DFT results

calcite-type CMgO3, Co substituting for Mg (Co_Mg), 1 in 8; DFT-r2SCAN; net magnetic moment of the simulation cell (spin only): 3 μB; maximum spin magnetic moment on a single atom: 2.710 μB
rhombohedral Al2As3In2Sb in R3m, rhombohedral, Sn substituting for Sb (Sn_Sb), 1 in 4; DFT-PBEsol (remark: doubtful: the moment doesn't fit the electron count, so bands are partly filled on this k-mesh); net magnetic moment of the simulation cell (spin only): 0.633 μB; maximum spin magnetic moment on a single atom: 0.114 μB
monoclinic LiN3Na2O6 in Cm, monoclinic, neutral missing O atom (v_O) (site 1 of 2), 24-atom cell; RPBE; net magnetic moment of the simulation cell (spin only): 2 μB; maximum spin magnetic moment on a single atom: 1.308 μB
Hf2Se3Te in P21/m, neutral Se vacancy (site 1 of 3), 24-atom cell; r2SCAN+rVV10 (remark: doubtful: the moment doesn't fit the electron count, so bands are partly filled on this k-mesh); net magnetic moment of the simulation cell (spin only): 1.695 μB; maximum spin magnetic moment on a single atom: 0.258 μB
orthorhombic AgLi2Sb in Cmcm, orthorhombic, Ge substituting for Sb (Ge_Sb), 1 in 8; DFT-PBE (remark: doubtful: the moment doesn't fit the electron count, so bands are partly filled on this k-mesh); net magnetic moment of the simulation cell (spin only): 0.525 μB; maximum spin magnetic moment on a single atom: 0.086 μB
Ag2ZnSnS4 in Pmn21, Sb substituting for S (site 1 of 3), 1 in 16; DFT-r2SCAN; net magnetic moment of the simulation cell (spin only): 1 μB; maximum spin magnetic moment on a single atom: 0.189 μB
monoclinic NbO5Ta in P2/m, monoclinic, H substituting for O (H_O) (site 6 of 6), 5% H; DFT-PBE (remark: doubtful); net magnetic moment of the simulation cell (spin only): 0.112 μB; maximum spin magnetic moment on a single atom: 0.020 μB
Sn2S3Se in Imm2, Al substituting for Sn (next to 5 S and 1 Se), 12.5% Al; PBE0 (remark: doubtful); net magnetic moment of the simulation cell (spin only): 0.000 μB; maximum spin magnetic moment on a single atom: 0.002 μB